AgCuHgGeS4 (I-4), Ag vacancy by hybrid DFT (HSE06) => transition level above valence band (0/-1) 0.04 eV, transition level below conduction band (0/-1) 0.99 eV
Ti2VO5 (C2/c), (132) surface, ending in Ti2VO5 over Ti2VO5 by r2SCAN+U => tensile surface stress averaged over directions -0.7 N/m